{"formula": "BiSb2Te4", "sg": "#166", "xc": "MS1", "remark": "doubtful", "density of states within about 0.4 eV of the Fermi level [states/eV per atom]": 0.453}
{"formula": "MgZrGa6", "sg": "#123", "case": "substitutional mercury impurity at the gallium site (HgGa) (site 2 of 2), site fraction 1/24", "xc": "r2SCAN meta-GGA", "density of states within about 0.4 eV of the Fermi level [states/eV per atom]": 0.343}
{"formula": "Ni7B3", "sg": "#186", "case": "neutral vacant nickel site (VNi) (site 1 of 3), 40-atom host supercell", "xc": "r2SCAN meta-GGA", "density of states within about 0.4 eV of the Fermi level [states/eV per atom]": 0.570}
{"formula": "TaNbC2", "sg": "#187", "case": "neutral interstitial niobium (Nb_i), 32-atom host supercell", "xc": "r2SCAN+SOC", "density of states within about 0.4 eV of the Fermi level [states/eV per atom]": 0.377}
{"formula": "InB5P3As3", "sg": "#8", "case": "substitutional silicon impurity at the arsenic site (SiAs) (next to 3 B and 1 In), site fraction 1/9", "xc": "HISS", "density of states within about 0.4 eV of the Fermi level [states/eV per atom]": 0.025}
{"formula": "MnFe6Ga6", "sg": "Immm", "case": "neutral Ga vacancy (10-fold site), 26-atom cell", "xc": "HSE06 hybrid DFT", "density of states within about 0.4 eV of the Fermi level [states/eV per atom]": 0.337, "spin polarisation near the Fermi level [%]": -28.91, "net spin moment of the cell [μB]": 37.67, "largest spin moment on one atom [μB]": 4.231}
{"formula": "Y3GaN", "sg": "#63", "case": "neutral vacant nitrogen site (VN), 30-atom host supercell", "xc": "DFT (PBEsol)", "density of states within about 0.4 eV of the Fermi level [states/eV per atom]": 0.786}
{"formula": "Cu3PSe4", "sg": "#215", "case": "neutral selenium on the phosphorus site (SeP), 32-atom host supercell", "xc": "OFR2", "density of states within about 0.4 eV of the Fermi level [states/eV per atom]": 0.418}
{"formula": "Mg3Al13", "sg": "#38", "case": "neutral aluminum on the magnesium site (AlMg) (next to 11 Al and 1 Mg), 32-atom host supercell", "xc": "v2-sregTM", "remark": "doubtful: the k-mesh, or the interpolation on it, may be too coarse", "density of states within about 0.4 eV of the Fermi level [states/eV per atom]": 0.347}
{"formula": "Y2RuNi3Ga4", "sg": "#115", "case": "neutral ruthenium on the yttrium site (RuY), 30-atom host supercell", "xc": "DFT (PBEsol)", "density of states within about 0.4 eV of the Fermi level [states/eV per atom]": 0.594}
{"formula": "Ba6NiCu", "sg": "P-31c", "xc": "DFT-LDA", "density of states within about 0.4 eV of the Fermi level [states/eV per atom]": 0.968}
{"formula": "NiAsS", "sg": "P213", "case": "neutral S vacancy, 24-atom cell", "xc": "r2SCAN meta-GGA", "density of states within about 0.4 eV of the Fermi level [states/eV per atom]": 0.476}
{"formula": "Sc2Pd4ZnIn", "sg": "#166", "case": "substitutional hafnium impurity at the scandium site (HfSc), site fraction 1/8", "xc": "HSE06 hybrid DFT", "density of states within about 0.4 eV of the Fermi level [states/eV per atom]": 0.412}
{"formula": "Sr2Cu7AgAs4", "sg": "#6", "case": "intermediate defect pair", "xc": "HSE06 hybrid DFT", "density of states within about 0.4 eV of the Fermi level [states/eV per atom]": 0.150}
{"formula": "Mn2Fe4GeGa", "sg": "Amm2", "xc": "HSE06 hybrid DFT", "density of states within about 0.4 eV of the Fermi level [states/eV per atom]": 0.353, "spin polarisation near the Fermi level [%]": -22.74, "largest spin moment on one atom [μB]": 4.016}
{"formula": "α-Co", "sg": "#194", "case": "substitutional beryllium dopant (BeCo), site fraction 1/36", "xc": "DFT (PBEsol)", "density of states within about 0.4 eV of the Fermi level [states/eV per atom]": 1.009, "spin polarisation near the Fermi level [%]": -42.95, "largest spin moment on one atom [μB]": 1.641}
{"formula": "A15 Nb3Te", "xc": "r2SCAN+D3(BJ)-ATM", "density of states within about 0.4 eV of the Fermi level [states/eV per atom]": 0.474}
{"formula": "TiFe4In", "sg": "F-43m", "case": "neutral Fe-on-Ti antisite, 24-atom cell", "xc": "DFT (PBEsol)", "remark": "doubtful", "density of states within about 0.4 eV of the Fermi level [states/eV per atom]": 0.816, "spin polarisation near the Fermi level [%]": 0.86, "net spin moment of the cell [μB]": 28.88, "largest spin moment on one atom [μB]": 2.734}
{"formula": "LaYAuSi3", "sg": "#69", "case": "neutral interstitial silicon (Si_i), 24-atom host supercell", "xc": "mTASK", "density of states within about 0.4 eV of the Fermi level [states/eV per atom]": 0.252}
{"formula": "Hf4Zr8AgAu3", "sg": "#139", "xc": "DFT (PBEsol)", "density of states within about 0.4 eV of the Fermi level [states/eV per atom]": 0.828, "energy of mixing from HfZr2Ag and HfZr2Au in the P4/mmm structure [meV/atom]": -1.246}
{"formula": "V2CrMn", "sg": "Fm-3m", "xc": "DFT-LDA", "density of states within about 0.4 eV of the Fermi level [states/eV per atom]": 0.658}
{"formula": "Nb3S4", "sg": "P63/m", "case": "Zn substituting for Nb, 1 in 12", "xc": "HSE06 hybrid DFT", "density of states within about 0.4 eV of the Fermi level [states/eV per atom]": 0.225}
{"formula": "SrMg2Pt", "sg": "#160", "xc": "rev-vdW-DF2", "density of states within about 0.4 eV of the Fermi level [states/eV per atom]": 0.516}
{"formula": "La2Pd3AgP4", "sg": "#115", "xc": "optB88-vdW", "density of states within about 0.4 eV of the Fermi level [states/eV per atom]": 0.320}